Computed values

Compound	Symmetry	Theory	Nearest neighbours (Co–Ge) [Å]	Nearest neighbours (Y–Ge) [Å]
YCo3Ge2	P6/mmm	DFT-r2SCAN	2.35	3.03